First-principles data

| Crystal | Space group | Case | Method | Remark | Atomic volume [Å³/atom] |
|---|---|---|---|---|---|
| Cs2HgClBr3 | Immm, No. 71 | - | r2SCAN meta-GGA | - | 38.9 |
| ordered Pt4NiZn0.5Hg0.5 | I4/mmm, No. 139 | - | GAM | - | 15.4 |
| Ti2PtNiAl2 | P-6m2 | - | GGA-PBEsol | - | 14.3 |
| Ba2Zn2SiGa | P-6m2, No. 187 | - | r2SCAN+SOC | - | 27.8 |
| MoCu3 | Pmmn, No. 59 | - | GGA-PBEsol | - | 12.4 |
| SnGe8Si3 | Pmm2, No. 25 | - | GFN1-xTB (tight binding) | - | 24.2 |
| Al2C | P63/mmc, No. 194 | - | rev-vdW-DF2 | - | 13.2 |
| Pb6S3Se2Te | P3m1, No. 156 | - | DFT-LDA | - | 32.8 |
| SnGe2Si5 | I-42m | - | HSE06 hybrid DFT | - | 22.3 |
| MgPd2As | Fm-3m, No. 225 | - | MS2 | - | 15.3 |
| Ti4PN2S | P-6m2, No. 187 | - | HSE12s | - | 11.8 |
| ordered Si0.5Ge0.125Sn0.375 | Pmm2, No. 25 | at 1 GPa | HSE06 hybrid DFT | - | 25.1 |
| SrMgCuGa | R3m, No. 160 | - | r2SCAN+SOC | - | 24.4 |
| ScAlWO6 | P-31c, No. 163 | - | MACE-MPA-0+D3(BJ) (machine-learned potential) | - | 10.7 |
| NaIF2 | P63/mmc, No. 194 | - | r2SCAN meta-GGA | - | 20.8 |
| NbAgCo4 | F-43m, No. 216 | - | HSE06 hybrid DFT | doubtful | 13.8 |